Calculated properties

r²SCAN+rVV10 predicts that Mg₆InSn [#123] (remark: doubtful: it includes the strain energy of another functional's geometry) has a formation energy of -0.13 eV per atom. PBE predicts that YSc₂N₃ [#12] has a formation energy of -1.78 eV per atom.